BaO$_8$Zn$_7$ (space group P3m1, #156); HSE06; computed band gap E$_g$ 2.47 eV
Ga$_6$S$_2$Se$_2$Te$_5$ (space group C2/m, #12); HSE06+D3(BJ); computed band gap E$_g$ 0.00 eV
C$_7$H$_{11}$NO$_4$ (space group P2$_1$, #4); HSE06+D3(BJ); computed band gap E$_g$ 6.42 eV
In3AlNAs3 (space group P3m1), +1.2% biaxial strain in the (0001) plane; r2SCANh; computed band gap E$_g$ 0.22 eV
C$_6$H$_3$Cl$_2$NO$_2$ (space group P2$_1$/m, #11), 6 GPa; GW (G₀W₀@r2SCAN); computed band gap E$_g$ 4.06 eV
manganese aluminum (space group Pm-3m, #221), +1.6% (001) biaxial strain; LDA (VWN); computed band gap E$_g$ 0.00 eV
ZrMoVN3 (space group Imm2); PBEsol; computed band gap E$_g$ 0.00 eV
Hf$_5$Se$_9$Te (space group P3m1, #156), -1% (0001) biaxial strain; HSE06+D3(BJ); computed band gap E$_g$ 0.00 eV
lead tetroxide (space group Pbam, #55); HISS; computed band gap E$_g$ 2.43 eV [measured: Pb3O4 (red lead, P42/mbc): band gap = 2.25 eV]
Al$_3$Ga$_5$Se$_5$Te$_3$ (space group P3m1, #156), 2 GPa; LDA; computed band gap E$_g$ 0.19 eV
HfMo$_4$O$_{16}$Zr (space group C2, #5), -0.5% (001) biaxial strain; GW (G₀W₀@r2SCAN); computed band gap E$_g$ 4.58 eV
InIr$_2$Mo (space group P4/mmm, #123), using the MgMoIr$_2$ cell parameters; r2SCAN; computed band gap E$_g$ 0.00 eV
In$_2$OSr$_6$ (space group Fm-3m, #225); TM; computed band gap E$_g$ 0.00 eV
Y4Al5Zn (space group Amm2); r2SCAN; computed band gap E$_g$ 0.00 eV
Ge3As2Sb (space group C2/m), +3% biaxial strain in the (001) plane, other dimensions held; HSEsol; computed band gap E$_g$ 0.57 eV
CaCu6As2 (space group P4/mmm); optB88-vdW; computed band gap E$_g$ 0.00 eV
Cu$_6$F$_8$Sr (space group R-3, #148), +0.75% (0001) biaxial strain; r2SCAN; computed band gap E$_g$ 0.56 eV
Li$_8$O$_8$PbSn (space group Amm2, #38), using the Li$_8$SnGeO$_8$ cell parameters; GW (G₀W₀@r2SCAN); computed band gap E$_g$ 4.26 eV
Xe (space group Fm-3m); SCAN+rVV10; computed band gap E$_g$ 6.81 eV [measured: Xe (solid): band gap = 9.28 eV (ionization to conduction band bottom)]
NbPt4Se8Te2 (space group P3m1), at 2 GPa; HSE06+D3(BJ); computed band gap E$_g$ 0.00 eV
Br$_2$HTl (space group I4/mcm, #140), +4.5% [110]/[001] shear strain; HSE06; computed band gap E$_g$ 3.45 eV
C$_2$Ge$_2$HfSi$_3$ (space group P-4m2, #115); HSE06; computed band gap E$_g$ 0.00 eV
BaCuLuS$_2$Te (space group Cmcm, #63); WC; computed band gap E$_g$ 0.47 eV
C$_8$H$_8$Br$_4$ (space group P2$_1$/c, #14), +1.5% (001) biaxial strain; r2SCAN+D4+SOC; computed band gap E$_g$ 3.62 eV
Ba$_2$CoO$_6$P (space group Fm-3m, #225), spin polarisation off; HSE12s (remark: doubtful); computed band gap E$_g$ 1.34 eV
Bi$_2$O$_6$Te (space group Cmce, #64), under uniaxial strain of +2% in the [010] direction; DD-r2SCANH; computed band gap E$_g$ 3.23 eV
C$_4$S$_6$ (space group P2$_1$/c, #14); TASK; computed band gap E$_g$ 2.29 eV
C$_6$H$_{11}$NO$_5$ (space group P1, #1), under uniaxial strain of +0.5% in the [010] direction; DD-r2SCANH; computed band gap E$_g$ 9.21 eV
SnMoS2Se2 (space group Pm), at 4 GPa; HSE06; computed band gap E$_g$ 0.00 eV
germanium(IV) bromide (space group C2/c, #15); HSE06+D3; computed band gap E$_g$ 4.41 eV
S$_4$Se$_6$V$_5$ (space group P3m1, #156), under uniaxial strain of -2.4% in the [1-100] direction; HSE06+D3(BJ); computed band gap E$_g$ 0.00 eV
Ga$_2$Mo (space group P6$_2$22, #180), +1.5% biaxial strain in (0001), no Poisson relaxation; PBEsol; computed band gap E$_g$ 0.00 eV